LAK gives a slab cut parallel to the (110) plane of Cl1 Na1 (t ≈ 8 Å, outermost Na atoms replaced with Li) a VBM depth below vacuum of 7.32 eV.